DFT results

r2SCAN-D4//ωB97X-D3(BJ) run on product-side complex on the gas-phase ligand-exchange pathway from AlF3 + SiH2I2 to AlF2I + SiH2FI, spin multiplicity 1 (remark: not checked against measurements) finished: enthalpy change from the free reactants at 298 K = -84.7 kJ mol⁻¹
PBE0-D3(BJ)//ωB97X-D3(BJ) run on initial complex formed between SiH2Cl2 and N2H4 in the gas phase before protolytic cleavage to SiH2ClNHNH2 and HCl, spin multiplicity 1 (remark: not checked against measurements) finished: enthalpy change from the free reactants at 298 K = -28.9 kJ mol⁻¹
PBE0-D3(BJ)//ωB97X-D3(BJ) run on reactant complex of the gas-phase reaction Al(CH3CH(CH3)O)(CH3)2 + Si(NH2)4 → Al(CH3CH(CH3)O)(CH3)(NH2) + Si(CH3)(NH2)3, singlet; second reactant: a molecular model of an amino group; surface modeled: silicon nitride (remark: not checked against measurements) finished: enthalpy change from the free reactants at 298 K = -120.5 kJ mol⁻¹
PW6B95-D3(BJ)//ωB97X-D3(BJ) run on an intermediate of the gas-phase protolysis Mo(CH2CHCH2)Cp(CO)2 + HCl → MoCpCl(CO)2 + CH3CHCH2, singlet, whose only reacting bonds are the old Mo-C and the new H-C (remark: not checked against measurements) finished: enthalpy change from the free reactants at 298 K = 86.7 kJ mol⁻¹
PBE0-D3(BJ)//ωB97X-D3(BJ) run on product complex of the gas-phase ligand exchange NbCl5 + Al(N(CH3)2)3 → Nb(N(CH3)2)Cl4 + Al(N(CH3)2)2Cl, spin multiplicity 1 (remark: not checked against measurements) finished: enthalpy change from the free reactants at 298 K = -156.7 kJ mol⁻¹
ωB97M-V//ωB97X-D3(BJ) run on product complex of the gas-phase silylation Rh(C2H4)2Cp + SiH4 → Rh(C2H4)2(SiH3) + CpH, spin multiplicity 1 (remark: not checked against measurements) finished: enthalpy change from the free reactants at 298 K = 3.5 kJ mol⁻¹
r2SCAN-D4//ωB97X-D3(BJ) run on the reactant complex of the gas-phase ligand exchange Al(CH3)2Cl + SiH2Cl2 → Al(CH3)Cl2 + SiH2ClCH3, singlet (remark: not checked against measurements) finished: enthalpy change from the free reactants at 298 K = -30.6 kJ mol⁻¹
r2SCAN-D4//ωB97X-D3(BJ) run on intermediate species in the vapor-phase ligand exchange of RhCl(CO)2 with Al(C2H5)3 producing Rh(C2H5)(CO)2 and Al(C2H5)2Cl, in the singlet state, with the new bonds and those yet to be cleaved (remark: not checked against measurements) finished: enthalpy change from the free reactants at 298 K = -179.5 kJ mol⁻¹
PBE0-D3(BJ)//ωB97X-D3(BJ) run on the reactant complex of the gas-phase reaction Ru(C2H5)Cp(CO)2 + Si(O)(OSiH3)3 → Ru(C2H4)Cp(CO)2 + Si(OH)(OSiH3)3, doublet; second reactant: a molecular model of a non-bridging oxygen, which is an Si-O radical; surface modeled: silica (remark: not checked against measurements) finished: enthalpy change from the free reactants at 298 K = -96.7 kJ mol⁻¹
r2SCAN-D4//ωB97X-D3(BJ) run on reactant complex of the gas-phase protolysis Ir(Me-amd)(CO)2 + N2H4 → Ir(NH2NH)(CO)2 + HMe-amd, singlet; HMe-amd: N,N'-dimethylacetamidine, Me-amd: N,N'-dimethylacetamidinate (remark: not checked against measurements) finished: enthalpy change from the free reactants at 298 K = -26.5 kJ mol⁻¹
PW6B95-D3(BJ)//ωB97X-D3(BJ) run on reactant complex of the gas-phase protolysis CuCl + CH3CH(CH3)OH → Cu(CH3CH(CH3)O) + HCl, spin multiplicity 1 (remark: not checked against measurements) finished: enthalpy change from the free reactants at 298 K = -124.9 kJ mol⁻¹
PBE0-D3(BJ)//ωB97X-D3(BJ) run on prereaction complex for gas-phase formation of RuH(OH)(CO)3 from Ru(CO)3 and H2O by oxidative addition (OA), spin multiplicity 1 (remark: not checked against measurements) finished: enthalpy change from the free reactants at 298 K = -92.4 kJ mol⁻¹
ωB97M-V//ωB97X-D3(BJ) run on an intermediate of the gas-phase oxidative addition Ru(chd)(CO)2 + H2 → RuH2(chd)(CO)2, singlet, with both the old and the new bonds; chd: 1,3-cyclohexadiene (remark: not checked against measurements) finished: enthalpy change from the free reactants at 298 K = -75.7 kJ mol⁻¹
PBE0-D3(BJ)//ωB97X-D3(BJ) run on an intermediate of the gas-phase ligand exchange Ga(C2H5)3 + BH3 → GaH(C2H5)2 + BH2CH2CH3, singlet, with both the old and the new bonds (remark: not checked against measurements) finished: enthalpy change from the free reactants at 298 K = -134.4 kJ mol⁻¹
r2SCAN-D4//ωB97X-D3(BJ) (ωB97X-V for some structures) run on product-side complex on the gas-phase ligand-exchange pathway from RuF5 + Zn(C2H5)2 to Ru(C2H5)F4 + Zn(C2H5)F, quartet electronic state (remark: not checked against measurements; spin-contaminated) finished: enthalpy change from the free reactants at 298 K = -255.4 kJ mol⁻¹
PBE0-D3(BJ)//ωB97X-D3(BJ) run on the reactant complex of the gas-phase reaction MoOF4 + cyclo[NHSiH2NHSiH2] → MoO(cyclo[NSiH2NHSiH2])F3 + HF, singlet; second reactant: a molecular model of a silazane ring of two Si; surface modeled: silicon nitride (remark: not checked against measurements; a structure keeps a stray imaginary mode) finished: enthalpy change from the free reactants at 298 K = -74.4 kJ mol⁻¹
ωB97M-V//ωB97X-D3(BJ) run on reactant complex (RC) for the ligand-exchange reaction IrF6 + Al(C2H5)3 → Ir(C2H5)F5 + Al(C2H5)2F in the gas phase, quartet electronic state (remark: not checked against measurements; strong spin-orbit coupling is left out) finished: enthalpy change from the free reactants at 298 K = -297.6 kJ mol⁻¹
r2SCAN-D4//ωB97X-D3(BJ) run on reactant complex of the gas-phase reaction Al(CH3CH(CH3)O)(CH3)2 + Si(OH)(OSiH3)3 → Al(OSi(OSiH3)3)(CH3)2 + CH3CH(CH3)OH, singlet; second reactant: a molecular model of a lone silanol; surface modeled: silica (remark: not checked against measurements) finished: enthalpy change from the free reactants at 298 K = -96.7 kJ mol⁻¹
ωB97M-V//ωB97X-D3(BJ) run on the reactant complex of the gas-phase reaction Ru(tmm)(CO)2 + Si(OH)(CH3)(OSiH3)2 → RuH(OSi(CH3)(OSiH3)2)(tmm)(CO)2, singlet; second reactant: a molecular model of a silanol beside a methyl; surface modeled: a low-k organosilicate; tmm: trimethylenemethane (remark: not checked against measurements) finished: enthalpy change from the free reactants at 298 K = -129.4 kJ mol⁻¹
PBE0-D3(BJ)//ωB97X-D3(BJ) run on reactant-side complex on the gas-phase pathway from WCl5 + cyclo[OSiH2OSiH2] to W(OSiH2OSiH2Cl)Cl4, doublet; second reactant: a molecular model of a siloxane ring of two Si; surface modeled: silica (remark: not checked against measurements; strong spin-orbit coupling is left out) finished: enthalpy change from the free reactants at 298 K = -94.8 kJ mol⁻¹
ωB97M-V//ωB97X-D3(BJ) run on intermediate of the gas-phase ligand exchange Cu(iPr-amd) + AlH(CH3)2 → CuH + Al(iPr-amd)(CH3)2, singlet, with both the old and the new bonds; iPr-amd: N,N'-diisopropylacetamidinate (remark: not checked against measurements) finished: enthalpy change from the free reactants at 298 K = -261.7 kJ mol⁻¹
PW6B95-D3(BJ)//ωB97X-D3(BJ) run on reactant complex (RC) for the ligand-exchange reaction WOF4 + Zn(C2H5)2 → WO(C2H5)F3 + Zn(C2H5)F in the gas phase, spin multiplicity 1 (remark: not checked against measurements) finished: enthalpy change from the free reactants at 298 K = -31.8 kJ mol⁻¹
ωB97M-V//ωB97X-D3(BJ) run on the reactant complex of the gas-phase reaction WCl5 + Si(OH)(OSiH3)3 → W(OH)Cl4 + SiCl(OSiH3)3, doublet; second reactant: a molecular model of a lone silanol; surface modeled: silica (remark: not checked against measurements; strong spin-orbit coupling is left out) finished: enthalpy change from the free reactants at 298 K = -87.7 kJ mol⁻¹
r2SCAN-D4//ωB97X-D3(BJ) run on initial complex formed between In(CH3)3 and CH3OH in the gas phase before protolytic cleavage to In(CH3O)(CH3)2 and CH4, spin multiplicity 1 (remark: not checked against measurements) finished: enthalpy change from the free reactants at 298 K = -46.9 kJ mol⁻¹